First-principles data

formula & case & method & remark & ¹⁷O QCC (C_Q) [MHz] & quadrupolar asymmetry \\
\hline
amorphous Ga2O3 (a-Ga2O3) & O atom (bonded to 3 Ga at 1.88 to 1.94 Å) (the lower in coupling of 2 such), quenched, defect-free, sample ID 7 & r2SCAN & such values missed their lab check; a learned potential made the glass & 6.02 & 0.08 \\